crystal; case; functional; remark; passivation reaction energy (negative if exothermic) exchanging atoms with black P and Ge (Fermi level at mid-gap of Ge) [eV]
undercoordinated Ge site (one dangling bond, three bonds to Ge) occupied by P instead of Ge near the interface between a film of Al2O3 and its Ge(001) substrate; interface 2 (lower Ge(001) face in contact with Al2O3), 0.5 Å into the Ge; DFT (r2SCAN); "one site in one model; not checked against measurements"; -0.58